Task: estimate the transition-state theory on r2SCAN+rVV10 result for the reaction O-H* + MoCl5 → O-MoCl4* + HCl at a full inhibitor layer of methanesulfonic acid (bound by MeSO3H + OH* → CH3SO3* + H2O; 3.4 per nm²) on a-SiO2 with a surface OH coverage of 4.1 per nm² (in-plane cell area 1.45 nm², pressure of the gas 10 Pa) (remark: not checked against measurements; a higher saddle may lie on the way; one patch of a glass that a learned potential made; the slab has a lower form; with estimated vibrations).
Answer: log10 of the net rate per site in s⁻¹, ignoring competing reactions (250 °C) -19.4, log10 of the net rate per site in s⁻¹, ignoring competing reactions (400 °C) -15.2 and log10 of the net rate per site in s⁻¹, ignoring competing reactions (550 °C) -12.5

Q: What does transition-state theory on r2SCAN+rVV10 give for the reaction N-H* + SiMe3(NHSiMe3) → N-SiMe3* + SiMe3(NH2) (SiMe3(NHSiMe3) = hexamethyldisilazane) on amorphous Si3N4 with 4.3 NH2 and 4.3 NH per nm² (1.16 nm² cell, gas at 10 Pa) (remark: this method missed its lab check on sticking probabilities; its edge-sharing tetrahedra may be unusually reactive; one patch of a glass that a learned potential made; the slab has a lower form)?
A: The log10 of the net rate per site in s⁻¹, ignoring competing reactions (150 °C) is -13.0, the log10 of the net rate per site in s⁻¹, ignoring competing reactions (250 °C) is -10.9, the log10 of the net rate per site in s⁻¹, ignoring competing reactions (350 °C) is -9.5 and the log10 of the net rate per site in s⁻¹, ignoring competing reactions (450 °C) is -8.4.

Task: estimate the transition-state theory on rev-vdW-DF2//r2SCAN+rVV10 result for the reaction HfCl4 → HfCl3* + Cl* at a full inhibitor layer of butanoic acid (bound by nPrCOOH → C4H7O2* + ½ H2; 6.3 per nm²), less one molecule per cell, on clean Ru(0001) (in-plane cell area 1.57 nm², pressure of the gas 10 Pa) (remark: not checked against measurements; from a constrained structure, not a true saddle; includes a rearrangement of the surface; the inhibitors move aside, over an unknown barrier; the top may be a constrained point on the way into the layer; with estimated vibrations).
Answer: log10 of the net rate per site in s⁻¹, ignoring competing reactions (150 °C) -9.5, log10 of the net rate per site in s⁻¹, ignoring competing reactions (250 °C) -7.8 and log10 of the net rate per site in s⁻¹, ignoring competing reactions (350 °C) -6.6